Calculations on the point defect Ge_In in bixbyite indium oxide (space group Ia-3) (S6-symmetric In site, charge +1, no free-carrier scattering, 1e20 defects/cm³) with r2SCAN + T-matrix and Boltzmann transport (remark: this method missed its lab check on dopants that give free carriers; the defect's scattering is probably a little low) yield a reduction in lattice thermal conductivity at 300 K of 4.8 % and an additional thermal resistivity at 300 K of 3.7 m K/kW.

Calculations on the point defect Ti_Mg in magnesium oxide (charge +2, no free-carrier scattering, 1e20 defects/cm³) with HSE06 (partly with r2SCAN force constants) + T-matrix and Boltzmann transport (remark: the same calculation in r2SCAN missed its lab check on dopants that give free carriers; the defect's scattering is probably a little low) yield a reduction in lattice thermal conductivity at 300 K of 19 % and an additional thermal resistivity at 300 K of 4.1 m K/kW.

With r2SCAN + T-matrix and Boltzmann transport, we obtain for interstitial O in zinc-blende AlAs (space group F-43m) (charge -2, no free-carrier scattering, 1e20 defects/cm³) (remark: this method missed its lab check on dopants that give free carriers; the defect's scattering is probably a little low) a reduction in lattice thermal conductivity at 300 K of 66 % and an additional thermal resistivity at 300 K of 20 m K/kW.

Calculations on the point defect W_Al in aluminum nitride (charge +1, 2 unpaired electrons, no free-carrier scattering, 1e20 defects/cm³, averaged over directions) with HSE06 (partly with r2SCAN force constants) + T-matrix and Boltzmann transport (remark: the same calculation in r2SCAN missed its lab check on dopants that give free carriers; the defect's scattering is probably a little low; leaves out scattering by the defect's spin or reorientation) yield a reduction in lattice thermal conductivity at 300 K of 69 % and an additional thermal resistivity at 300 K of 6.4 m K/kW.

With r2SCAN + T-matrix and Boltzmann transport, we obtain for the point defect Mg_Ge in zinc-blende Ge0.5Si0.5 (ordered model, neutral, 2 unpaired electrons, 1e20 defects/cm³) (remark: this method missed its lab check; leaves out scattering by the defect's spin or reorientation; the change in the bonds probably reaches beyond the atoms calculated; rough, as its electronic state depends on the k-points; the real, disordered material conducts heat much less well; sensitive to a small gap between the defect's levels) a reduction in lattice thermal conductivity at 300 K of 66 % and an additional thermal resistivity at 300 K of 15 m K/kW.

Calculations on the point defect Rh_Si in beta-silicon carbide (charge +1, no free-carrier scattering, 1e20 defects/cm³) with r2SCAN + T-matrix and Boltzmann transport (remark: this method missed its lab check on dopants that give free carriers; the defect's scattering is probably a little low; may not be converged in the phonon mesh) yield a reduction in lattice thermal conductivity at 300 K of 57 % and an additional thermal resistivity at 300 K of 2.6 m K/kW.

With r2SCAN + T-matrix and Boltzmann transport, we obtain for C on Si's site in β-Si3N4 (space group P63/m) (charge -2, C relaxed off the site, no free-carrier scattering, 1e20 defects/cm³, averaged over directions) (remark: this method missed its lab check on dopants that give free carriers; the defect's scattering is probably a little low; this method makes the pure crystal's conductivity far too high; a defect's relative effect may be much too large) a reduction in lattice thermal conductivity at 300 K of 44 %.

Calculations on the point defect Sb_P in zinc-blende boron phosphide (space group F-43m) (neutral, 1e20 defects/cm³) with PBEsol (partly with r2SCAN force constants) + T-matrix and Boltzmann transport (remark: the same calculation in r2SCAN missed its lab check) yield a reduction in lattice thermal conductivity at 300 K of 69 % and an additional thermal resistivity at 300 K of 4.5 m K/kW.

With HSE06 (partly with r2SCAN force constants) + T-matrix and Boltzmann transport, we obtain for the point defect P_In in indium arsenide (charge +2, no free-carrier scattering, 1e20 defects/cm³) (remark: the same calculation in r2SCAN missed its lab check on dopants that give free carriers; the defect's scattering is probably a little low) a reduction in lattice thermal conductivity at 300 K of 33 % and an additional thermal resistivity at 300 K of 18 m K/kW.

Calculations on Br on O's site in α-Al2O3 (space group R-3c) (charge +1, no free-carrier scattering, 1e20 defects/cm³, averaged over directions) with PBEsol (partly with r2SCAN force constants) + T-matrix and Boltzmann transport (remark: the same calculation in r2SCAN missed its lab check on dopants that give free carriers; the defect's scattering is probably a little low) yield a reduction in lattice thermal conductivity at 300 K of 27 % and an additional thermal resistivity at 300 K of 10 m K/kW.

Calculations on the point defect Co_In in indium phosphide (charge -1, 3 unpaired electrons, no free-carrier scattering, 1e20 defects/cm³) with PBEsol (partly with r2SCAN force constants) + T-matrix and Boltzmann transport (remark: the same calculation in r2SCAN missed its lab check on dopants that give free carriers; the defect's scattering is probably a little low; leaves out scattering by the defect's spin or reorientation) yield a reduction in lattice thermal conductivity at 300 K of 44 % and an additional thermal resistivity at 300 K of 15 m K/kW.

With PBEsol (partly with r2SCAN force constants) + T-matrix and Boltzmann transport, we obtain for Si on Ga's site in ZnInGaO4 (space group R3m) (ordered model, charge +1, no free-carrier scattering, 1e20 defects/cm³, averaged over directions) (remark: the same calculation in r2SCAN missed its lab check on dopants that give free carriers; the defect's scattering is probably a little low; the real, disordered material conducts heat much less well; probably a little high, from the phonon mesh) a reduction in lattice thermal conductivity at 300 K of 5.2 % and an additional thermal resistivity at 300 K of 2.3 m K/kW.